{"formula": "CsK3Li2Sb2", "sg": "Pm", "xc": "r2SCANh", "remark": "doubtful: it includes the strain energy of another functional's geometry", "mixing energy relative to K2LiSb and Cs2LiSb in the Cmcm structure [meV atom⁻¹]": 11.26}